SiO2(101) (α-cristobalite, 4.9 Si-H/nm²), reaction Si-H* + Hf(MeCp)2Me(OMe) → Si-OMe* + HfH(MeCp)2Me (Hf(MeCp)2Me(OMe) = methoxo(methyl)bis(methylcyclopentadienyl)hafnium), 1.63 nm² supercell, gas pressure 10 Pa
functional: transition-state theory on r²SCAN+rVV10
remark: this method missed its lab check on sticking probabilities; a lower path may exist
log10 of the net rate per site in s⁻¹, ignoring competing reactions (150 °C): -11.3
log10 of the net rate per site in s⁻¹, ignoring competing reactions (250 °C): -10.0
log10 of the net rate per site in s⁻¹, ignoring competing reactions (350 °C): -9.1
log10 of the net rate per site in s⁻¹, ignoring competing reactions (450 °C): -8.4

amorphous HfO2 with 6.7 OH per nm², reaction C3H4F3S* + H* → CF3C2H4SH at a full inhibitor layer of CF3C2H4SH (bound by CF3C2H4SH + OH* → C3H4SF3* + H2O; 3.3 per nm²), 1.19 nm² cell
functional: transition-state theory on HSE06-D3(BJ)//r²SCAN+rVV10
remark: r2SCAN+rVV10 missed its lab check on layers' densities and losses; no saddle was found; one patch of a glass that a learned potential made; the loss may only thin the layer
log10 of the net rate per site in s⁻¹, ignoring competing reactions (150 °C): -10.7
log10 of the net rate per site in s⁻¹, ignoring competing reactions (250 °C): -5.1
log10 of the net rate per site in s⁻¹, ignoring competing reactions (350 °C): -1.3
log10 of the net rate per site in s⁻¹, ignoring competing reactions (450 °C): 1.4